Computed values

Bi2Al4O9 (Pbam) | LAK | theoretical direct band gap: 3.308 eV
BN (Fm-3m) | PBEsol | energy relative to wurtzite: 1665 meV per atom
MgMnB (P6_222) | PBE | net magnetic moment μ: 0.65 μB/atom
KCrSSe (R3m) | PET-OMat-S (machine-learned potential) | G_H: 30.45 GPa | polycrystalline Young's modulus (Hill): 75.56 GPa | elastic stiffness coefficient c11: 99.36 GPa | elastic stiffness coefficient c12: 25.33 GPa | elastic stiffness coefficient c13: 26.33 GPa | elastic stiffness coefficient c33: 83.75 GPa